DFT results

Crystal & Case & Functional & Remark & Result \\
\hline
SiO2(101) (α-cristobalite, single SiOH: 4.9 nm⁻²) & surface O atom (bonded to Si, and to Si of the adsorbate; 0.1 Å below the adsorbate-free surface's top heavy atom; one of 2 alike) beside the adsorbed product of the step O-H* + O-SiCl3* → (O)2SiCl2* + HCl (earlier: SiCl4 binds at O-H and loses Cl as HCl), adsorbed at a surface density of 0.61 × 10¹⁴ per cm² & r2SCAN ΔSCF on r2SCAN+rVV10 geometries & its lab check passed, but had no case like this; the product may have lower forms & O 1s core ionization energy (relative to the vacuum level of the surface with no adsorbate, calibrated using one experimental peak) 538.56 eV; O 1s CLS relative to the substrate component 0.59 eV; initial-state contribution to the substrate-referenced oxygen 1s binding-energy shift 0.63 eV; relaxation contribution to the O 1s chemical shift with respect to the substrate peak -0.04 eV \\
HfO2(-111) (monoclinic, hydroxylated, 2.3 terminal OH + 2.3 bridging OH + 2.3 H2O per nm²) & O atom (bonded to O and 2 Hf of the surface) of adsorbed atomic O, adsorbed at a surface density of 0.76 × 10¹⁴ per cm² & r2SCAN ΔSCF on r2SCAN+rVV10 geometries & its lab check passed, but had no case like this; less sure, as electrons probably drifted into a level that the hole pulls down & O 1s core ionization energy (relative to the vacuum level of the surface with no adsorbate, calibrated using one experimental peak) 537.04 eV; O 1s CLS relative to the substrate component 2.30 eV; relaxation contribution to the O 1s chemical shift with respect to the substrate peak 0.23 eV \\